crystal; symmetry; system; theory; remark; result
Si; Fd-3m; fully relaxed (001)[100] shear deformation; r2SCAN meta-GGA; past the first instability in r2SCAN; "τ_true at shear strain γ = 24.5% 14.8 GPa; τ_true at shear strain γ = 25.6% 14.9 GPa; τ_true at shear strain γ = 28% 14.7 GPa; τ_true at shear strain γ = 31.5% 12.8 GPa"
Al1 N1; P63mc; ordered alloy with In substituting for 1 of 8 Al atoms, WZ structure, P3m1 Al7InN8 cell, charge state q = 0, (10-10)[-12-10] shear loading, other σ_ij = 0; DFT (PBEsol); -; "τ_true at shear strain γ = 1.4% 1.51 GPa; τ_true at shear strain γ = 3.5% 3.74 GPa; τ_true at shear strain γ = 7% 7.26 GPa; τ_true at shear strain γ = 10.5% 10.4 GPa; τ_true at shear strain γ = 14% 12.9 GPa; τ_true at shear strain γ = 17.5% 14.7 GPa"
W; Im-3m; fully relaxed (110)[001] shear deformation; RPBE; -; "τ_true at shear strain γ = 1.4% 1.97 GPa; τ_true at shear strain γ = 3.5% 4.86 GPa; τ_true at shear strain γ = 7% 9.50 GPa; τ_true at shear strain γ = 10.5% 13.9 GPa; τ_true at shear strain γ = 14% 17.5 GPa; τ_true at shear strain γ = 17.5% 20.5 GPa"
C; Fd-3m; shear plane (111), shear direction [11-2], constant isotropic confining pressure 8 GPa, all other stresses relaxed, stress and strain zeroed after pressurization; RPBE; -; "τ_true at shear strain γ = 1.4% 6.86 GPa; τ_true at shear strain γ = 3.5% 16.8 GPa; τ_true at shear strain γ = 7% 32.4 GPa; τ_true at shear strain γ = 10.5% 46.6 GPa; τ_true at shear strain γ = 14% 59.2 GPa; τ_true at shear strain γ = 17.5% 70.2 GPa"
N1 Ta1; P-6m2; WC-type, (10-10)[-12-10] shear, other stress components relaxed; r2SCAN meta-GGA; -; "τ_true at shear strain γ = 21% 41.6 GPa; τ_true at shear strain γ = 24.5% 44.3 GPa; τ_true at shear strain γ = 28% 45.2 GPa; τ_true at shear strain γ = 31.5% 43.8 GPa"
Ge; Fd-3m; in shear on (111) along [-1-12], other stresses relaxed; DFT (PBEsol); -; "τ_true at shear strain γ = 21% 7.63 GPa; τ_true at shear strain γ = 22.3% 7.72 GPa"
Ca1 F2; Fm-3m; CaF2-type, under pure shear stress on (001) along [100]; DFT (PBEsol); past the first instability in r2SCAN; "τ_true at shear strain γ = 24.5% 7.70 GPa; τ_true at shear strain γ = 28% 8.55 GPa; τ_true at shear strain γ = 31.5% 9.25 GPa; τ_true at shear strain γ = 35% 9.75 GPa; τ_true at shear strain γ = 38.5% 10.0 GPa; τ_true at shear strain γ = 42% 10.0 GPa"
As1 Ga1; F-43m; ordered alloy with B substituting for 1 of 8 Ga atoms, cell formula Ga7BAs8, SG F-43m, charge 0, shear plane (111), shear direction [11-2], other σ_ij = 0; r2SCAN meta-GGA; -; τ_true at shear strain γ = 42% 6.32 GPa